formula  symmetry  system  theory  remark  result
zinc-blende SiGe  F-43m  Nb on Si's site, an ordered alloy, charge 0, spin 1/2, about D2d symmetry, nucleus: Nb with 4 Ge at 2.54 Å, part of the defect and with the most spin  DD-PBE0 on HSE06 geometries  not checked against measurements  quadrupole coupling eQVzz/h of ⁹³Nb -47.1 MHz
m-ZrO$_2$  -  Nb$_\text{Zr}$–Y$_\text{Zr}$ center, charge -1, spin 1/2, about C1 symmetry, nucleus: Nb with 7 O at 2.01 to 2.28 Å, part of the defect and with the most spin  PBEsol on HSE06 geometries  not checked against measurements; the sign means little, as η is near 1  quadrupole coupling eQVzz/h of ⁹³Nb -100 MHz
monoclinic HfO$_2$  P2$_1$/c, #14  In$_\text{Hf}$–Nb$_\text{Hf}$ center, charge +1, spin 1/2, about C1 symmetry, nucleus: Nb with 7 O at 1.88 to 2.26 Å, part of the defect, 3.75 Å from the atom with the most spin  hybrid DFT (HSE06)  not checked against measurements  quadrupole coupling eQVzz/h of ⁹³Nb -53.8 MHz; field-gradient asymmetry η 0.14
alpha-Al$_2$O$_3$  R$\bar{3}$c, #167  Nb$_\text{Al}$ defect, charge +1, spin 1/2, about C1 symmetry, nucleus: Nb with 6 O at 1.90 to 2.09 Å, part of the defect and with the most spin  hybrid DFT (HSE06)  not checked against measurements  quadrupole coupling eQVzz/h of ⁹³Nb -93.1 MHz; field-gradient asymmetry η 0.27